When cubic PbCsCl3 is calculated with PET-OMat-S (machine-learned potential), the formation enthalpy is -1.70 eV per atom.